r²SCAN+rVV10 predicts that a CdMgSe2(001) slab (P-4m2, tetragonal) has a surface energy of 0.63 J/m^2.